Simulation summary

- N3Cl (No. 36): r2SCAN0 theoretical minimum vertical band gap 4.639 eV
- Cd2Sn2PAs3 (No. 5): hybrid DFT (HSE06) theoretical energy band gap 0.5 eV
- CaCrF6 (No. 166), on the lattice of SrCrF6: DFT (LDA) density of states within about 0.2 eV of the Fermi energy 0.875 states/eV per atom, DOS spin polarization near E_F 100 %, largest single-site spin moment (m_max) 1.873 Bohr magnetons
- PbAl4Sb4S (No. 160): DFT-PBEsol average electron effective mass 0.45 m_0
- BeO (P63/m): DFT-PBEsol (remark: without LO-TO splitting) maximum zone-center phonon frequency (no LO-TO splitting) 1045 cm-1 [lab value: BeO (bromellite, P63mc): highest zone-centre phonon 1097 cm⁻¹ (Raman)]
- Sn4PbSeTe4 (No. 8): hybrid DFT (HSE06) formation energy -0.3 eV/atom
- Mo3Se4TeS (No. 8): r2SCAN+rVV10 theoretical energy band gap 0.2 eV
- ordered AlP0.6Sb0.4 (No. 160): mBEEF formation energy -0.5 eV/atom
- CsRbWF6 (No. 156): DFT-PBEsol mean atomic volume 18 A^3/atom
- AlB2N3 (No. 36): PET-MAD-S 1.6 (machine-learned potential) mean atomic volume 7 A^3/atom
- PbSe2 (I4/mcm): DFT (r2SCAN) (remark: without LO-TO splitting) maximum zone-center phonon frequency (no LO-TO splitting) 271 cm-1
- Ca2SiF8 (C2/m), on the lattice of Sr2SiF8: DFT (r2SCAN) mean nearest-neighbour distance 1.904 Å, average of the 8 shortest interatomic distances from the Ca site 2.504 Å
- MgP2 (No. 98): DFT (r2SCAN) formation energy -0.5 eV/atom
- SnPtS4 (P-3m1): PBEsol on HSE06 bands+SOC (remark: doubtful) directionally averaged hole mobility at 300 K 14.89 cm² V⁻¹ s⁻¹, basal-plane hole mobility at 300 K 13.42 cm² V⁻¹ s⁻¹, μ_h along c at 300 K 17.82 cm² V⁻¹ s⁻¹
- MgCd3S2Se2 (No. 160), at 3 GPa: DFT (LDA) mean atomic volume 24 A^3/atom
- Mn2RhB2 (No. 65), +1.5% shear strain between [010] and [001]: SevenNet-0 (machine-learned potential) strain energy 0.198 meV/atom, shearing stress 0.431 GPa
- TlTeS (No. 1), +1.5% biaxial strain in the (001) plane: r2SCAN+SOC mean atomic volume 32 A^3/atom
- NbAg4 (No. 87), -1% biaxial strain in the (001) plane: DFT-PBEsol density of states within about 0.2 eV of the Fermi energy 0.915 states/eV per atom, strain energy 0.987 meV/atom, half-trace of the in-plane stress tensor (compression negative) -1.251 GPa
- Mg2LaCu2 (No. 139): DFT (r2SCAN) density of states within about 0.2 eV of the Fermi energy 0.635 states/eV per atom, Drude plasma energy ħω_p averaged over directions 5.388 eV, in-plane Drude plasma frequency 5.406 eV, c-axis Drude plasma frequency 5.353 eV, directionally averaged resistivity–mean free path product 10.74 10⁻¹⁶ Ω m², in-plane ρλ product 10.82 10⁻¹⁶ Ω m²
- Mg2YPd2 (No. 139): DFT-PBEsol (remark: without LO-TO splitting) maximum zone-center phonon frequency (no LO-TO splitting) 346 cm-1
- NbAgCu4 (No. 216): PET-OMat-S (machine-learned potential) frequency of the lowest Γ-point optical mode (negative values denote imaginary frequencies) 91.16 cm-1
- Zr2HfN3 (No. 71): DFT (r2SCAN) mass density 9.368 g/cm3, mean nearest-neighbour distance 2.263 Å, length of lattice vector a 3.228 Å, unit cell dimension b 4.562 Å, lattice parameter c 9.701 Å, average of the 6 shortest interatomic distances from the Hf site 2.257 Å
- SrPtZnAl2 (No. 107): DFT (r2SCAN) density of states within about 0.2 eV of the Fermi energy 0.497 states/eV per atom, Drude plasma energy ħω_p averaged over directions 5.555 eV, in-plane Drude plasma frequency 6.008 eV, c-axis Drude plasma frequency 4.513 eV, directionally averaged resistivity–mean free path product 11.47 10⁻¹⁶ Ω m², in-plane ρλ product 9.733 10⁻¹⁶ Ω m²
- TaNiCo4 (No. 216): DFT-PBEsol net magnetization 0.6 Bohr magnetons per atom
- NbTiMoS6 (No. 156): DFT-PBEsol (remark: doubtful: it includes the strain energy of another functional's geometry) formation energy -1.2 eV/atom
- SnPbTi2O6 (No. 107): r2SCAN+rVV10 (remark: doubtful) average electron effective mass 1.04 m_0
- Ba2InAuAs2 (No. 187): DFT (r2SCAN) mean atomic volume 30 A^3/atom
- MgTiRhTl (No. 216): PET-OMAD-S+D3(BJ) (machine-learned potential) Hill shear modulus 23.49 GPa, VRH Young's modulus 66.72 GPa, C11 148.4 GPa, C12 133.9 GPa, C44 48.87 GPa, Poisson's ratio (Voigt–Reuss–Hill average) 0.420
- Ru2O3 (No. 71): PBEsol+DMFT largest long-lived d-shell local moment in the paramagnetic state 0.381 Bohr magnetons, highest instantaneous on-site magnetic moment of the d electrons 1.384 Bohr magnetons, mass enhancement factor 1.510
- ordered CdSe0.25Te0.75 (No. 6), -0.5% biaxial strain in the (001) plane: DFT-PBEsol mean atomic volume 32 A^3/atom
- Ga4P2AsSb (No. 156), -2% uniaxial strain along [1-100]: hybrid DFT (HSE06) theoretical minimum vertical band gap 0.228 eV
- CoPdCu2N (P4/mmm), -3% biaxial strain in the (001) plane: PET-OMat-S (machine-learned potential) frequency of the lowest Γ-point optical mode (negative values denote imaginary frequencies) 133.9 cm-1